Computed values

wulfenite (lead(II) molybdate) [I41/a, No. 88] by B3LYP => calculated band gap Eg 4.46 eV
ordered Ga0.25Al0.75As0.75Sb0.25 [R3m, No. 160] by WC => calculated direct band gap 0.528 eV
Al3Ga2InSb6 [P3m1, No. 156], (11-20) biaxial strain, ε = -2% by r2SCAN => volume per atom 29.4 Å³ per atom
TiHfCN [P-6m2, No. 187] by PBEsol => ΔHf -1.24 eV per atom